monoclinic SrMn3(P2O7)2 (space group P21/c) by r2SCAN+U => elastic constant (C44) 47.3 GPa, elastic constant (C55) 47.2 GPa, elastic constant (C66) 47.3 GPa, elastic constant (C15) -3.6 GPa, elastic constant (C25) 10.2 GPa, elastic constant (C35) 7.0 GPa
orthorhombic MgTi5Zn6 (space group Immm) by r2SCAN => elastic constant (C44) 97.1 GPa, elastic constant (C55) 65.3 GPa, elastic constant (C66) 102 GPa
rhombohedral ordered Ba0.5Sr0.5Te0.5S0.5 (space group R3m) by r2SCAN+rVV10 => elastic constant (C11) 70.2 GPa, elastic constant (C12) 22.6 GPa, elastic constant (C13) 29.5 GPa, elastic constant (C33) 65.1 GPa, elastic constant (C44) 33.7 GPa, elastic constant (C14) 10.2 GPa
tetragonal Zr2NbGa2 (space group P4/mbm) by r2SCAN => elastic constant (C11) 230 GPa, elastic constant (C12) 73.7 GPa, elastic constant (C13) 88.3 GPa, elastic constant (C33) 187 GPa, elastic constant (C44) 107 GPa, elastic constant (C66) 85.4 GPa
monoclinic La3NiAg (space group C2/m) by r2SCAN => elastic constant (C44) 15.3 GPa, elastic constant (C55) 13.6 GPa, elastic constant (C66) 16.1 GPa, elastic constant (C15) 3.7 GPa, elastic constant (C25) -0.6 GPa, elastic constant (C35) 1.3 GPa
triclinic Ta4Nb7 (space group P-1) by r2SCAN => elastic constant (C11) 238 GPa, elastic constant (C12) 157 GPa, elastic constant (C13) 156 GPa, elastic constant (C22) 241 GPa, elastic constant (C23) 158 GPa, elastic constant (C33) 241 GPa
monoclinic Y2PdGa (space group P21/m) by r2SCAN => elastic constant (C46) 3.4 GPa
monoclinic Sr2Ag3Zn2 (space group C2/m) by r2SCAN => elastic constant (C44) 28.9 GPa, elastic constant (C55) 15.6 GPa, elastic constant (C66) 19.2 GPa, elastic constant (C15) -1.9 GPa, elastic constant (C25) 4.1 GPa, elastic constant (C35) 3.7 GPa
ScCrCo2Sb2 (space group Pmn21) by r2SCAN => elastic constant (C44) 59.6 GPa, elastic constant (C55) 61.0 GPa, elastic constant (C66) 67.7 GPa
monoclinic VFe2Pt2 (space group C2/m) by r2SCAN => elastic constant (C11) 300 GPa, elastic constant (C12) 159 GPa, elastic constant (C13) 128 GPa, elastic constant (C22) 245 GPa, elastic constant (C23) 169 GPa, elastic constant (C33) 291 GPa
orthorhombic YO (space group Fddd) by r2SCAN => elastic constant (C44) 35.1 GPa, elastic constant (C55) 45.8 GPa, elastic constant (C66) 54.4 GPa
AgIn8Bi2 (space group C2/m) by r2SCAN => elastic constant (C11) 53.2 GPa, elastic constant (C12) 25.0 GPa, elastic constant (C13) 36.7 GPa, elastic constant (C22) 46.5 GPa, elastic constant (C23) 31.9 GPa, elastic constant (C33) 40.9 GPa